Ni2LaSbN (1 0 0) (space group Cmcm, No. 63), slab thickness = 7.5 Å
functional: r2SCAN+rVV10
work function φ: 4.02 eV

AgV2O6 (1 1 0) (space group P-1, No. 2), slab thickness = 9.9 Å
functional: DFT-r2SCAN
remark: doubtful: it includes the strain energy of another functional's geometry
γ_surf: 0.47 J m-2